First-principles data

crystal  system  method  remark  result
adlayer of atomic Si on Si-terminated ZrSi2(021) (axes c < a < b)  supercell area of 0.92 nm²  rev-vdW-DF2  -  WF at 1.1 per nm² 4.96 eV; average QTAIM (Bader) charge per adsorbate at 1.1 nm⁻² -0.11 e; WF at 6.6 per nm² 5.04 eV; average QTAIM (Bader) charge per adsorbate at 6.6 nm⁻² -0.14 e; WF at 10.9 per nm² 4.79 eV; average QTAIM (Bader) charge per adsorbate at 10.9 nm⁻² -0.04 e
gas-phase reaction Zr(NEt2)4 → Zr(NHEt)(NEt2)3 + C2H4  -  transition-state theory on ωB97M(2)//PBE0-D3(BJ)  not checked against measurements  common logarithm of the unimolecular rate coefficient in the high-pressure limit (s⁻¹), 200 °C -16.7; common logarithm of the unimolecular rate coefficient in the high-pressure limit (s⁻¹), 300 °C -11.5; common logarithm of the unimolecular rate coefficient in the high-pressure limit (s⁻¹), 400 °C -7.8
oxygen vacancy in amorphous InGaZnO$_4$ (cooling rate 3 K/ps)  168-atom model no. 8, E$_F$ = E$_{CBM}$, chemical potential from ½O$_2$  HISS  a learned potential made the glass; not checked against measurements  formation energy at the most stable site in charge state 0 2.94 eV
C dangling bond (backed by three C) near the interface of SiO2 on diamond(111)  0.8 Å into the diamond from interface 2, total charge 0, reaction: C• + H2 → C-H + H  r2SCAN + transition-state theory with a kT/h prefactor  one path at one site in one model; not checked against measurements  log10 of the ZPE-corrected reverse rate constant in s⁻¹ at 125 °C 10.6; log10 of the ZPE-corrected reverse rate constant in s⁻¹ at 400 °C 11.8
polar Pca2₁ phase of Hf$_{0.5}$Zr$_{0.5}$O$_2$ with 6.25 cat.% La and compensating vacancies on 1.56% of O sites  ε$_{biax}$ = -1%, (001) film, one Hf$_{15}$Zr$_{15}$La$_2$O$_{63}$ SQS, monodomain, axes: 1 long, 3 along P (P = 0 in fluorite)  GGA-PBEsol  not checked against measurements  e33 -1.20 C/m²; e31 -1.11 C/m²; e32 -1.61 C/m²; e15 -0.15 C/m²; e24 0.74 C/m²
gas-phase reaction Ge(SiMe3)Cl3 → GeCl3 + SiMe3  -  a collision-limit estimate on ωB97M-V//PBE0-D3(BJ)  not checked against measurements  common logarithm of an upper bound on the high-pressure-limit rate constant in s⁻¹ at 200 °C -17.2; common logarithm of an upper bound on the high-pressure-limit rate constant in s⁻¹ at 300 °C -10.7; common logarithm of an upper bound on the high-pressure-limit rate constant in s⁻¹ at 400 °C -6.2
amorphous oxide with a metal composition of In:Ga:Zn = 2:3:1  O atom (bonded to 2 In and 1 Ga; 2.61 Å from the defect) at interstitial H (charge -1; as H on metal; nearest metals Ga at 1.6 Å, Zn at 1.7 Å, Ga at 2.5 Å, Ga at 3.0 Å and In at 3.0 Å)  HSE06 on r2SCAN geometries  such values missed their lab check; a learned potential made the glass; usually not the lowest form at this charge; includes a lasting rearrangement of the glass  ¹⁷O quadrupolar coupling constant C_Q 5.43 MHz
decomposition of SiH$_3$Br* to SiH$_3$* + Br* over silicon-terminated C54 TiSi$_2$(111) with additional preadsorbed silicon (17.6 atoms/nm²)  supercell area of 1.36 nm²  optB88-vdW//rev-vdW-DF2  the same calculation in rev-vdW-DF2 missed its lab check on clean surfaces' barriers; the layer has a lower arrangement that the search missed; the surface itself rearranges; counts from the reactant's rearranged layer; the search may have missed a lower arrangement of the layer; the clean surface's value is doubtful; it binds differently on the clean surface  transition-state destabilization relative to the clean surface, both energies referenced to the gas (positive = less stable) 0.09 eV